First-principles data

[GGA-PBEsol] Ni4Zn3Ge (nickel zinc germanide) (space group I4/mmm, No. 139): density of states within about 0.2 eV of the Fermi level = 0.551 states/eV per atom
[rev-vdW-DF2] NiS6F2 (space group P-1, No. 2) (remark: doubtful): calculated band gap = 0.68 eV
[r²SCAN+SOC] Y-Hg compound YHg3 (space group P6_3/mmc, No. 194), (0001) face, 9.7 Å film (remark: doubtful): density of states within about 0.2 eV of the Fermi level = 0.636 states/eV per atom
[r2SCAN meta-GGA] Ti-Nb-Ni-Cu compound Ti2Nb2NiCu3 (space group Pmm2, No. 25): density = 7.667 g/cm³, mean distance to the nearest neighbour = 2.555 Å, lattice constant a = 3.091 Å, lattice constant b = 6.195 Å, lattice constant c = 6.004 Å, mean distance from Ti to its 14 nearest neighbours = 2.864 Å
[HSE06 hybrid DFT] Sc2TeSe (space group P63/mmc), (11-20) surface, 7.8 Å film: calculated band gap = 0.00 eV
[HSE06 hybrid DFT] Zn2SnSe4 (zinc tin selenide) (space group P-42m, No. 111), neutral Sn monovacancy (V(Sn)), 28-atom cell: calculated widest gap near the Fermi level = 1.595 eV, calculated gap between filled and empty levels = 1.595 eV
[optB88-vdW] Mg7Sb (magnesium antimonide) (space group P-6m2, No. 187), In-for-Mg substitution (In(Mg)) (site 2 of 3), 1 in 42 (remark: doubtful: it includes the strain energy of another functional's geometry): substitution energy = -0.31 eV
[rVV10] rhombohedral Bi2Se3 (space group R-3m), Re substituting for Bi, 1 in 14: substitution energy = 2.47 eV
[vdW-DF3-opt1] Sr3Cu4As4 (strontium copper arsenide) (space group P-3m1, No. 164), La-for-Sr substitution (La(Sr)) (site 2 of 2), 1 in 9: density of states within about 0.4 eV of the Fermi level = 0.360 states/eV per atom
[MACE-MPA-0 (machine-learned potential)] Cu-Zn compound Cu7Zn2 (space group P-62m, No. 189) (remark: without LO-TO splitting): highest zone-center phonon = 227 cm⁻¹
[DFT-LDA] Rh-Zn compound Rh5Zn, slab cut parallel to the (101) plane, about 10 Å thick ({331} on the underlying cubic axes), with Ir for the outermost Rh: work function = 5.01 eV
[HISS] CoAg3Zn4 (space group P4/mmm), (110) surface, 10.1 Å film: calculated band gap = 0.00 eV
[PET-OMat-S (machine-learned potential)] Hf-Rh-Co-Al compound Hf3RhCo2Al3 (space group P31m, No. 157), neutral Hf monovacancy (V(Hf)), 27-atom cell, from the pure elements: formation energy = 3.37 eV
[GGA-PBEsol] AgCoF4 (silver cobalt fluoride) (space group Cmmm, No. 65), Zn-for-Co substitution (Zn(Co)), 1 in 4 (remark: not the ground state; doubtful: the moment doesn't fit the electron count, so bands are partly filled on this k-mesh): net spin moment of the cell = 10.81 μB, largest spin moment on one atom = 2.841 μB
[rVV10] BiTeSe4 (space group P-1), sheet, 1 layer: density of states within about 0.2 eV of the Fermi level = 0.633 states/eV per atom
[GGA-PBEsol] Mn-Fe-Ni compound MnFe5Ni4 (space group P4/mmm, No. 123), Co-for-Ni substitution (Co(Ni)) (next to 4 Fe, 4 Mn and 4 Ni), 12.5% Co: lattice constant a = 2.436 Å, lattice constant c = 18.04 Å, mean distance from the doped site to its 12 nearest neighbours = 2.444 Å, change in volume per atom = -0.444 %
[DFT-LDA] BaCaAsF (space group P4/nmm, No. 129), (101) face, 8.4 Å film (remark: doubtful: the cells may differ in a second way, such as a distortion that only some of them made, so their differences needn't come from the stated change): electron affinity = 2.33 eV
[GGA-PBEsol] Mg-Pd-Al compound Mg2Pd5Al (space group Pbam, No. 55), Pb-for-Mg substitution (Pb(Mg)), 1 in 8: substitution energy = 1.39 eV
[DFT-LDA] As3Se2 (space group R-3m, No. 166), P-for-As substitution (P(As)) (3-fold site), 1 in 21: density of states within about 0.4 eV of the Fermi level = 0.417 states/eV per atom
[optB86b-vdW] MnP-type nickel germanide (remark: doubtful: it includes the strain energy of another functional's geometry): formation energy = -0.32 eV per atom
[B3LYP] Ba3Sr5Ti8O24 (barium strontium titanium oxide) (space group P4/mmm, No. 123), neutral Ti-on-Sr antisite (Ti(Sr)) (site 2 of 4), 40-atom cell: net spin moment of the cell = 2 μB, largest spin moment on one atom = 1.734 μB
[HSE03] RbTiSe2 (rubidium titanium selenide) (space group C2/c, No. 15), (001) face, 5.5 Å film: calculated band gap = 1.52 eV
[PET-OMat-S (machine-learned potential)] Y2NiF8 (space group C2/m): lowest optical phonon at the zone centre (negative if imaginary) = 102.7 cm⁻¹
[GGA-PBEsol] Fr2NbF6 (francium niobium fluoride) (space group P-3m1, No. 164), neutral Fr interstitial (Fr(i)), 27-atom cell: density of states within about 0.4 eV of the Fermi level = 0.681 states/eV per atom